(011) AlNbO4 surface (P2/c), O termination above Al, from the bulk band edges by r2SCAN meta-GGA → electron affinity (EA) 3.47 eV